First-principles data

yttrium lutetium oxide YLuO₃ (Pnma, orthorhombic)
functional: DD-PBE0
computed energy gap: 6.7 eV

Y₃Fe₂Zn intermetallic (P4/mmm, tetragonal)
functional: LDA
total magnetic moment per atom: 0.3 μB/atom

CrGa intermetallic (P2₁3, cubic)
functional: r2SCAN
remark: not the ground state; doubtful
calculated density: 7.649 g cm⁻³
avg. NN distance rNN: 2.398 Å
a-axis length: 4.728 Å
average distance from the Cr site to its 13 nearest neighbors: 2.706 Å

Ir3Ga2Al (P4/mmm)
functional: SCAN
remark: doubtful: the average over energy may be far from the value at the Fermi level itself, and can even change the other way
N(E) within ~0.2 eV of EF: 0.390 states/eV per atom

iridium indium boride Ir₂In₂B (Immm, orthorhombic), 3 GPa
functional: PBEsol
lowest zone-center optical phonon frequency (negative if imaginary): 77.94 cm^-1

Be₂SeTe (I4̄2d, tetragonal)
functional: PET-OMAD-S (machine-learned potential)
remark: without LO-TO splitting
highest-frequency Γ mode without LO–TO splitting: 566 cm^-1

gallium aluminum phosphide GaAl₆P₇ (R3m, rhombohedral)
functional: PBEsol
hole effective mass (harmonic mean over directions): 0.348 mₑ
VRH shear modulus G: 46.63 GPa
Hill-averaged Young's modulus: 118.6 GPa
elastic constant C11: 157.9 GPa
elastic constant C12: 55.89 GPa

BaEu3Zn2 (P4mm)
functional: PET-OMat-S (machine-learned potential)
VRH shear modulus G: 14.73 GPa
Hill-averaged Young's modulus: 35.11 GPa
elastic constant C11: 40.25 GPa
elastic constant C12: 10.21 GPa
elastic constant C13: 9.99 GPa
elastic constant C33: 31.18 GPa

RuTiCN (P3̄m1, trigonal)
functional: HSE12
computed energy gap: 0.0 eV

Ti2PdAu3 (P4mm)
functional: MACE-MPA-0 (machine-learned potential)
VRH shear modulus G: 65.89 GPa
Hill-averaged Young's modulus: 174.9 GPa
elastic constant C11: 212.8 GPa
elastic constant C12: 161.1 GPa
elastic constant C13: 121.1 GPa
elastic constant C33: 287.9 GPa

Sr3As2 (P-3m1)
functional: vdW-DF3-opt2
remark: without LO-TO splitting
highest-frequency Γ mode without LO–TO splitting: 161 cm^-1

GeSi2C2Sn (I-4m2)
functional: LDA
E_f: 0.5 eV per atom

V₂Mo intermetallic (P3̄m1, trigonal)
functional: HSE06
remark: doubtful: it includes the strain energy of another functional's geometry
E_f: -0.1 eV per atom

V₂Al intermetallic (Cmcm, orthorhombic), +3% equibiaxial strain in (010)
functional: HISS
average volume per atom: 14 Å³/atom

Nb4AlC2P (P-6m2)
functional: HSE06
average volume per atom: 14 Å³/atom

scandium germanide Sc₂Ge (P4/nmm, tetragonal)
functional: PBEsol
computed energy gap: 0.0 eV